First-principles data

Crystal & Case & Theory & Remark & Shortest bond length Cu-Cu [Å] & Longest bond length Cu-Cu [Å] & Bond length Cu-Br (to the adsorbate) [Å] \\
\hline
clean Cu(111) & surface Cu atom (bonded to 9 Cu, and to Br of the adsorbate; level with the adsorbate-free surface's top heavy atom; one of 10 alike) beside reacted GeBr4 (split into Br2Ge (on Cu) and 2 × Br (on Cu)), adsorbate coverage of 1.14 per nm² & r2SCAN+rVV10 & other products may be lower & 2.48 & 2.57 & 2.78 \\